First-principles data

a-InGaZnO₄ model prepared by cooling at 270 K/ps, O atom (bonded to 2 In and 1 Ga; to 2 In, 1 Ga and 1 Zn without the defect; 3.33 Å from the defect) at an O vacancy (charge +2; the missing O was bonded to 2 In, 1 Ga and 1 Zn; nearest metals In at 2.3 Å, Zn at 2.5 Å, In at 3.0 Å, Ga at 3.3 Å and Ga at 3.4 Å) / HSE06 on r2SCAN geometries (remark: such values missed their lab check; a learned potential made the glass; includes a lasting rearrangement of the glass) / nuclear quadrupole coupling constant C_Q of ¹⁷O: 5.54 MHz
hydroxylated α-cristobalite SiO₂(101) (single silanols, 4.9 OH/nm²), surface O atom (bonded to H, and to C of the adsorbate; accepting an H bond from O, donating an H bond to O; 1.2 Å above the adsorbate-free surface's top heavy atom) beside reacted MeCHO (turned into C2H5O2 (with OH from the slab, on Si)), coverage 0.61 per nm² / r2SCAN+rVV10 (remark: other products may be lower) / bond distance R(O–H): 0.97 angstrom / O(surface)-C(adsorbate) bond distance: 1.41 angstrom / H···O distance as donor D in D–H···O: 1.92 angstrom / H···A hydrogen-bond length (accepted from O): 1.88 angstrom